{"compound": "V3KSb5", "space_group": "P6/mmm", "system": "neutral Va_Sb center (3-fold site), 27-atom cell", "method": "r2SCAN", "mean outward shift of the defect site's first shell of neighbours [Å]": -0.020, "largest shift of a host atom [Å]": 0.188}
{"compound": "Mg2YSc3Pd6", "space_group": "I4mm", "method": "PBEsol", "formation energy [eV/atom]": -0.82}